DFT results

FeC₇Br₂ (P2/m) | r2SCAN+rVV10 | enthalpy of formation -0.16 eV/atom